First-principles data

With G₀W₀@r²SCAN, we obtain for AsSe3Te (P2_1/m, No. 11) a lifetime of electrons at 2 eV by G0W0 of 8.4 fs, an inelastic mean free path of electrons at 2 eV by G0W0 of 2.5 nm, an inelastic mean free path of electrons at 5 eV by G0W0 of 1.3 nm, a lifetime of holes at 2 eV by G0W0 of 4.4 fs and an inelastic mean free path of holes at 2 eV by G0W0 of 1.4 nm.

With strained cells' levels (r²SCAN, without spin-orbit coupling), we obtain for Ag2GaInSe4 (I-4, No. 82) a holes' deformation potential of 2.7 eV.

Calculations on Ba3InO (Imma, No. 74) with r2SCAN yield a largest atomic moment of 0.25 μB, a magnetisation of 0.05 T, a size of the spin polarisation at Fermi level of 40 % and a lead of parallel spins over the best other order of 17 meV per magnetic atom.

With r2SCAN, we obtain for LuN3Zr2 (P-3m1, No. 164) a shear modulus of 165 GPa and a Young's modulus of 401 GPa.

Calculations on Ag2HgGeTe4 (I-4) (temperature: 300, mass of: Hg, mass: 65.4) with Boltzmann equation in r²SCAN+rVV10, with Hg's mass set to 65.4 yield a share of the lattice thermal conductivity that is tunnelling between modes at 300 K by the Boltzmann equation in r2SCAN, with one element's mass changed of 22.13 %, a share of the heat-carrying phonons' scattering that is by four-phonon collisions at 300 K by the Boltzmann equation in r2SCAN, with one element's mass changed of 32.8 %, a free path beyond which half of the heat is carried at 300 K by the Boltzmann equation in r2SCAN, with one element's mass changed of 6.7 nm, a lattice thermal conductivity along a at 300 K by the Boltzmann equation in r2SCAN, with one element's mass changed of 0.55 W/(m K), a lattice thermal conductivity along b at 300 K by the Boltzmann equation in r2SCAN, with one element's mass changed of 0.55 W/(m K) and a lattice thermal conductivity along c at 300 K by the Boltzmann equation in r2SCAN, with one element's mass changed of 0.48 W/(m K).

Calculations on BaGe7N10 (Pc, No. 7) with PBEsol yield a computed band gap of 2.33 eV.

Calculations on AgAl3As2Te2 (Fmm2) with r2SCAN yield a volume of 26.5 Å³ per atom.

With r²SCAN with the gap of HSE06, with independent particles, we obtain for LaZnSbO (P4/nmm) (gap: HSE06, wavelength: 365, period: 100, width: 30, height: 225) a film's refractive index n at 365 nm of 4.59 and a film's extinction coefficient k at 365 nm of 1.92.